DFT results

[DFT-LDA] polar orthorhombic (Pca21) HfO2 with Gd on 6.25% of the cation sites and compensating vacancies on 1.56% of the O sites, (111) film, +3% biaxial strain, Hf30Gd2O63 SQS cell, single domain, axis 1 = long axis, axis 3 ∥ P (fluorite reference) (remark: not checked against measurements): elastic constant C11 = 277 GPa, elastic constant C22 = 362 GPa, elastic constant C33 = 362 GPa, elastic constant C23 = 104 GPa, elastic constant C13 = 73 GPa, elastic constant C12 = 93 GPa